At the LAK level, cubic ordered InAs0.75Sb0.25 (P-43m) shows an average volume per atom of 31.8 Å3/atom.
According to DFT-PBEsol, the Bi_{S} defect in a sheet of zirconium disulfide (1 in 24) (remark: doubtful: the run may have ended in a false, metastable or unconverged electronic or spin state) has a theoretical max. energy gap near EF of 0.545 eV and a theoretical gap between the highest occupied and lowest unoccupied levels of 0.000 eV.
At the DFT-PBE level, the Si_{As} defect in tetragonal dimanganese arsenide (1 in 8) shows a cell parameter a of 3.597 Å, a lattice constant c of 6.328 Å, an average bond length at the dopant site (9 nearest neighbors) of 2.437 Å and a relative change in mean atomic volume of -0.575 %.
At the DFT-PBEsol level, monoclinic Br4Cs4HfI8Zr (C2/m) shows a formation energy of -1.59 eV per atom.
At the HSE06@PBE level, the (010) surface of Cd3HgZnTe5 (Cm) (6.8 Å film) shows a theoretical minimum direct band gap of 2.086 eV.
According to rev-vdW-DF2, the neutral B_{i} defect in WC-type tantalum arsenide (36-atom cell, As-rich) (remark: doubtful: it includes the strain energy of another functional's geometry) has a defect formation enthalpy ΔHf of 2.38 eV.
Measurements on BN (cubic, F-43m) find an electron affinity of -0.3 eV. At the DFT-HSE06 level, a nanosheet of rhombohedral boron nitride (1 layer) shows an electron affinity of 1.00 eV.
According to DFT-PBE, tetragonal lithium silver sulfide LiAgS (I4/mmm) has a C33 of 49.76 GPa, a C44 of 1.26 GPa, a highest Gamma-point phonon wavenumber of the calculated cell of 435.1 1/cm and a Hill-averaged Poisson ratio of 0.407.
According to DFT-PBEsol, orthorhombic BrCs3I2 (100) (Cmmm) (9.4 Å film) has an E_surf of 0.13 J/m².
Measurements on TiSi2 (Fddd) find a work function of 4 eV. At the revPBE level, C49 titanium disilicide (001) (10.6 Å film) shows an electron work function of 4.16 eV.
According to PBE0@PBE, Ca3BN3 (P4/mmm) has a theoretical electronic band gap of 2.25 eV.
According to DFT (LDA), tetragonal yttrium thorium nitride YThN2 (P4/mmm) has a theoretical electronic band gap of 0.00 eV.
At the DFT-PBE level, TiSn2O6 (C222) shows an average volume per atom of 22.4 Å3/atom.
At the DFT-PBE level, the (11-20) surface of MgCd4Se5 (R3m) (6.5 Å film) shows an E_vac − E_VBM of 5.72 eV.
At the RPBE level, a neutral In vacancy in InFeO3 (P63/mmc) (30-atom cell) shows a near-Fermi-level density of states (DOS, window half-width ≈ 0.4 eV) of 0.364 states/eV per atom, a spin polarization near the Fermi level of -37.04 %, a total magnetic moment per cell of 21.01 μB and a highest spin moment of any atom of 2.946 μB.
At the DFT-r2SCAN level, monoclinic C5Ge5SiSn (Pm) shows an average distance from Si to the nearest atom of 1.976 Å and an average distance from Sn to the nearest atom of 2.093 Å.
At the DFT-PBEsol level, a nanosheet of manganese phosphorus triselenide shows a magnetic moment of 0.91 μ_B/atom.
At the HSEsol level, the Sn_{Sb} defect in trigonal AsGa3PSb (P3m1) (1 in 4) shows a theoretical gap between the highest occupied and lowest unoccupied levels of 0.000 eV.
According to MACE-MPA-0 (machine-learned potential), monoclinic ordered In0.8Ga0.2Te (C2/m) has a bulk elastic modulus of 37 GPa.
According to optB88-vdW, Si substituting for P in Y2PF3 (Cmmm) (1 in 4) has a total magnetic moment per cell of 0.999 μB and a highest spin moment of any atom of 0.211 μB.
According to DFT-r2SCAN, a (110)-oriented surface of monoclinic Nb2Mo3 intermetallic (C2/m) (12.7 Å film) has a near-Fermi-level density of states (DOS, window half-width ≈ 0.2 eV) of 0.739 states/eV per atom.
According to DFT-PBEsol, the neutral Si_{i} defect in rhombohedral C2HfSi (R3m) (28-atom cell, from the pure elements) has a defect formation enthalpy ΔHf of 0.98 eV.
According to SCAN, Ba2ZrSnO6 (Fm-3m) has an average volume per atom of 14.4 Å3/atom.
According to HSE06@PBE, the (0001) surface of alpha-quartz GeO2 (P3221) (7.6 Å film) has an electron affinity of 4.95 eV.
At the LAK level, hexagonal ordered FeSn0.5Ge0.5 (P-6m2) (remark: doubtful: it includes the strain energy of another functional's geometry) shows a formation energy of 0.31 eV per atom.
At the PBE+D3 level, the Sn_{Sb} defect in a sheet of InSbSe2Te (14.3% Sn) (remark: doubtful) shows a total magnetic moment per cell of 0.449 μB and a highest spin moment of any atom of 0.033 μB.
According to PET-OMat-S+D3(BJ) (machine-learned potential), a nanosheet of rhombohedral InSbSeTe2 (R3m) (1 layer) has a formation energy of -0.15 eV per atom.
According to DFT-PBE, rhombohedral indium aluminum oxide InAlO3 (R-3c) has an electron band mass of 0.26 m₀.
At the AM05 level, a (110)-oriented surface of orthorhombic CuSn4 intermetallic (Ccce) (8.5 Å film) (remark: doubtful: it includes the strain energy of another functional's geometry) shows an E_surf of 0.55 J/m².
At the DFT-PBEsol level, the (100) surface of TiTa2Nb2N5 (C2/m) (13.9 Å film) shows an E_surf of 1.93 J/m².
According to HSE06@PBE, orthorhombic ordered Hf0.5Zr0.5O2 (100) (Cmmm) (13.8 Å film) has an E_vac − E_VBM of 8.56 eV.
According to AM05, the As_{S} defect in a sheet of gallium(II) sulfide (under +1.2% of biaxial strain in its plane, 12.5% As) has a total magnetic moment per cell of 0.998 μB and a highest spin moment of any atom of 0.392 μB.